r²SCAN predicts that monoclinic fergusonite-type holmium niobate(010) surface (2 O termination above Ho) has a surface energy per unit area of 0.85 J/m².
r²SCAN predicts that orthorhombic LaPtGa(001) surface (Pnma) (La termination above Pt) has a surface energy per unit area of 1.35 J/m².
r²SCAN predicts that the (2-10) surface of Ba3P4O13 (P-1) (ending in O over O (out of 3 O), 2 O (out of 3 O) and 3 O) has a surface energy per unit area of 0.55 J/m².
r²SCAN gives monoclinic V<sub>2</sub>W<sub>5</sub>(31-1) surface (C2/m) (V<sub>2</sub>W<sub>5</sub> termination above V<sub>2</sub>W<sub>5</sub>) a surface energy per unit area of 3.42 J/m².